Simulation summary

Compound	System	Method	Minimum non-bonding separation of adsorbate Si from surface N [Å]	Largest Si-H bond length change, adsorbed minus free molecule [Å]	Largest change in Si-Si bond length on adsorption [Å]
Si$_{2}$H$_{6}$ on β-Si$_{3}$N$_{4}$(0001) with surface coverages of 6.0 NH$_{2}$/nm² and 6.0 NH/nm²	adsorbed as the whole molecule, 0.67 per square nanometre	r2SCAN+rVV10	3.23	-0.020	0.008